{"compound": "Bi2CuIn2", "space_group": "C2/c", "system": "In_i×, 30-atom supercell", "method": "HLE17", "mean density of states in a window of roughly ±0.4 eV centred on EF [states/eV per atom]": 0.413}
{"compound": "MgPd14Sb", "space_group": "P4/mmm", "system": "Cd_Pd (site 1 of 5), substituted fraction x = 1/28", "method": "HSE06", "mean density of states in a window of roughly ±0.4 eV centred on EF [states/eV per atom]": 0.652}
{"compound": "AgAlCuTi", "space_group": "P4mm", "system": "Cu_Ti×, 32-atom supercell", "method": "vdW-DF-cx", "mean density of states in a window of roughly ±0.4 eV centred on EF [states/eV per atom]": 0.591}
{"compound": "BaAgSi", "space_group": "Immm", "method": "HSE03", "mean density of states in a window of roughly ±0.4 eV centred on EF [states/eV per atom]": 0.551}
{"compound": "CrHf2Mn3", "space_group": "R-3m", "system": "v_Cr×, 24-atom supercell", "method": "r2SCAN", "remark": "doubtful", "mean density of states in a window of roughly ±0.4 eV centred on EF [states/eV per atom]": 0.805, "spin polarization near EF [%]": -19.96, "net spin magnetisation per cell [μB]": 15.14, "maximum site-projected spin moment [μB]": 2.294}
{"compound": "ZrAu6Ag", "space_group": "C2/m", "method": "r2SCAN+D3(BJ)-ATM", "mean density of states in a window of roughly ±0.4 eV centred on EF [states/eV per atom]": 0.376}
{"compound": "CoFe6Ni3", "space_group": "P4mm", "system": "Pt_Ni (site 3 of 3), x_Pt = 16.7%", "method": "r2SCAN", "mean density of states in a window of roughly ±0.4 eV centred on EF [states/eV per atom]": 0.740, "spin polarization near EF [%]": -62.84, "net spin magnetisation per cell [μB]": 41.45, "maximum site-projected spin moment [μB]": 3.022}
{"compound": "RuSn5Pb3", "space_group": "P-62m", "method": "r2SCAN+SOC", "mean density of states in a window of roughly ±0.4 eV centred on EF [states/eV per atom]": 0.543}